DFT results

Task: estimate the r2SCAN meta-GGA result for monoclinic Na2Zr7N10 (C2/m).
Answer: magnetic moment per atom 0.00 μB per atom

Task: estimate the r2SCAN+U result for monoclinic Li3NiFeSc3O8 (P2) (remark: the magnetic order is undecided).
Answer: magnetic moment per atom 0.12 μB per atom

Task: estimate the r2SCAN+U result for triclinic KMn8O16 (P1) (remark: the magnetic order is undecided).
Answer: magnetic moment per atom 0.28 μB per atom

Q: What does r2SCAN+rVV10 give for rhombohedral CaPbS2 (R-3m)?
A: The magnetic moment per atom is 0.00 μB per atom.

Task: estimate the r2SCAN meta-GGA result for Ba6PdGe14Si9O54 (P3).
Answer: magnetic moment per atom 0.00 μB per atom

Task: estimate the r2SCAN meta-GGA result for orthorhombic Cu3B5O9 (P212121).
Answer: magnetic moment per atom 0.00 μB per atom

Task: estimate the DFT (PBEsol) result for ScGe2Te2 (R-3m).
Answer: magnetic moment per atom 0.00 μB per atom

Q: What does r2SCAN+rVV10 give for hexagonal Sn3Ta2NbS6 (P63)?
A: The magnetic moment per atom is 0.00 μB per atom.